Formula  Case  Theory  Remark  Shortest O–Rh bond length between adsorbate and surface [Å]  Internal O-H bond length of the adsorbate [Å]
H2O adsorbed on Rh(111) precovered with 7.9 O per nm²  1.01 nm² cell  rev-vdW-DF2  the layer rearranges into a higher form than its reference, and a lower one may exist; the search may have missed a lower arrangement of the layer  2.22  0.98